Computed values

trigonal As$_{2}$CsKZn$_{2}$ (P-3m1, no. 164), (11-24) facet | r2SCAN+rVV10 | surface energy σ 0.51 J m-2
triclinic Ca$_{3}$Gd$_{4}$NaNbO$_{28}$Ta$_{4}$Ti$_{3}$ (P1, no. 1), (011) facet | r²SCAN | surface energy σ 1.35 J m-2
YGeAsO6 (P-31c), (11-24) surface | r²SCAN | surface energy σ 1.23 J m-2
orthorhombic BaCuPrS$_{3}$ (Cmcm, no. 63), (132) facet | r2SCAN+rVV10 | surface energy σ 0.80 J m-2
tetragonal Be$_{3}$CdTe$_{4}$ (I-42m, no. 121), (102) facet | r²SCAN | surface energy σ 0.34 J m-2
orthorhombic MgS$_{4}$Sb$_{2}$ (Pnma, no. 62), (103) facet | r2SCAN+rVV10 | surface energy σ 0.43 J m-2
Ga2Al6P6S3 (Cmc21), (010) surface | r²SCAN | surface energy σ 0.74 J m-2
Rb4La2BiSbF16 (P1), (010) surface | GGA-PBEsol | surface energy σ 0.30 J m-2
monoclinic Cu$_{2}$GeHgS$_{3}$Te (Cm, no. 8), (010) facet | r2SCAN+rVV10 | surface energy σ 0.56 J m-2
orthorhombic ordered InAs$_{0.75}$P$_{0.25}$ (Pmm2, no. 25), (122) facet | r2SCAN+rVV10 | surface energy σ 0.73 J m-2
monoclinic InSSb (C2/m, no. 12), (100) facet | r2SCAN+rVV10 | surface energy σ 0.16 J m-2
trigonal tin ditelluride (P-3m1, no. 164), (01-12) facet | r2SCAN+rVV10 | surface energy σ 0.31 J m-2